Calculated properties

* slab model of the monoclinic ZrO2 (111) surface (P21/c, free-standing, 5 cation layers), surface excess of 4 O per 49 Å² on each side, as peroxo species: r2SCAN+rVV10 (remark: not checked against measurements) σ_surf along the 7.33 Å cell vector (tension-positive convention) 0.30 N/m, surface stress ⊥ 7.33 Å cell edge (+ tensile, − compressive) -0.22 N/m, shear surface stress along the 7.33 Å cell edge (absolute value) 0.98 N/m